Computed values

Y6As2PS3 [P-1], point defect Br(S) (site 2 of 2), 1 in 9
functional: HISS
density of states within about 0.4 eV of the Fermi level: 0.278 states/eV per atom